Calculated properties

Crystal	Symmetry	System	Theory	Remark	Result
Ta4Mo3	R3m	(11-20) surface, 9.1 Å film	r2SCAN meta-GGA	-	electronic density of states near the Fermi level (within about 0.2 eV) 0.830 states/eV per atom
Cu$_{3}$Sn(0001)	P6$_{3}$/mmc, no. 194	8.5-Å-thick slab	WC	-	electronic density of states near the Fermi level (within about 0.2 eV) 0.282 states/eV per atom
Co$_{6}$Ga$_{5}$Al(010)	Cmmm, no. 65	18.1-Å-thick slab	DFT (PBEsol)	-	electronic density of states near the Fermi level (within about 0.2 eV) 0.553 states/eV per atom
BaPdAlSi₂ (100)	I4̄m2	slab thickness = 4.3 Å	DFT-LDA	-	electronic density of states near the Fermi level (within about 0.2 eV) 0.309 states/eV per atom
Sn$_{2}$Si$_{7}$C(11$\bar{2}$0)	R3m, no. 160	5.8-Å-thick slab	SOGGA	-	electronic density of states near the Fermi level (within about 0.2 eV) 0.345 states/eV per atom
ordered Ba$_{0.5}$Sr$_{0.25}$Ca$_{0.25}$(110)	F$\bar{4}$3m, no. 216	6.6-Å-thick slab	DFT (PBEsol)	doubtful	electronic density of states near the Fermi level (within about 0.2 eV) 1.423 states/eV per atom
TiCuGeSi(100)	P4/nmm, no. 129	9.0-Å-thick slab	HSE06 hybrid DFT	-	electronic density of states near the Fermi level (within about 0.2 eV) 0.478 states/eV per atom
NiCu$_{2}$Al	I4/mmm, no. 139	-	r2SCAN meta-GGA	-	electronic density of states near the Fermi level (within about 0.2 eV) 0.412 states/eV per atom; mean carrier speed at the Fermi energy 7.190 10⁵ m/s
Ag$_{6}$Cu	R$\bar{3}$, no. 148	-	DFT (PBEsol)	-	electronic density of states near the Fermi level (within about 0.2 eV) 0.265 states/eV per atom
Mg$_{4}$SnSb(101)	P4/mmm, no. 123	7.8-Å-thick slab	DFT (PBEsol)	-	electronic density of states near the Fermi level (within about 0.2 eV) 0.244 states/eV per atom
YCo4Sn2Ge4	I-42m	(001) surface, 8.3 Å film	r2SCAN meta-GGA	-	electronic density of states near the Fermi level (within about 0.2 eV) 0.570 states/eV per atom
AuSn4	I41/a	-	DFT (PBEsol)	-	electronic density of states near the Fermi level (within about 0.2 eV) 0.490 states/eV per atom
Ti3Ru	P4/mmm	(110) surface, 8.6 Å film	rVV10	-	electronic density of states near the Fermi level (within about 0.2 eV) 1.017 states/eV per atom
PdAl$_{4}$Si(110)	I4$_{1}$/amd, no. 141	6.3-Å-thick slab	DFT-LDA	-	electronic density of states near the Fermi level (within about 0.2 eV) 0.368 states/eV per atom
Sc2NbSi2	P4/mbm	(100) surface, 13.7 Å film	DFT (PBEsol)	-	electronic density of states near the Fermi level (within about 0.2 eV) 1.011 states/eV per atom
CaNi$_{2}$Ga(10$\bar{1}$0)	P6$_{3}$/mmc, no. 194	3.5-Å-thick slab	vdW-DF3-opt1	doubtful	electronic density of states near the Fermi level (within about 0.2 eV) 0.854 states/eV per atom
BaMnPF	P4/nmm	(100) surface, 7.9 Å film	r2SCAN+rVV10	-	electronic density of states near the Fermi level (within about 0.2 eV) 0.313 states/eV per atom; spin polarization near the Fermi level 2.06 %; maximum site-projected spin moment 3.613 μ_B
ScTiIr(10$\bar{1}$0)	P$\bar{6}$2m, no. 189	15.0-Å-thick slab	DFT-LDA	-	electronic density of states near the Fermi level (within about 0.2 eV) 1.219 states/eV per atom
CaGa$_{4}$	C2/m, no. 12	-	DFT (PBEsol)	-	electronic density of states near the Fermi level (within about 0.2 eV) 0.178 states/eV per atom
MoAlSb	I4mm	-	HSE06 hybrid DFT	-	electronic density of states near the Fermi level (within about 0.2 eV) 0.051 states/eV per atom
BaCuSn	C2/m	(010) surface, 4.4 Å film	N12	-	electronic density of states near the Fermi level (within about 0.2 eV) 0.642 states/eV per atom
Ni$_{2}$AuCu(110)	P4mm, no. 99	3.8-Å-thick slab	DFT (PBEsol)	-	electronic density of states near the Fermi level (within about 0.2 eV) 1.333 states/eV per atom; spin polarization near the Fermi level -63.42 %; maximum site-projected spin moment 0.569 μ_B
La5AgZn4	-	(110) film, about 8 Å thick	DFT-LDA	-	electronic density of states near the Fermi level (within about 0.2 eV) 1.003 states/eV per atom
NbW$_{2}$Mo$_{3}$(010)	Cmmm, no. 65	4.7-Å-thick slab	r2SCAN meta-GGA	-	electronic density of states near the Fermi level (within about 0.2 eV) 1.964 states/eV per atom